PBEsol gives HfZrCSi (Pmc21) (remark: doubtful: the cell and its end members may not have kept one structure) a formation energy referenced to the Pmc21 phases of Zr$_2$CSi and Hf$_2$CSi of -0.818 meV per atom.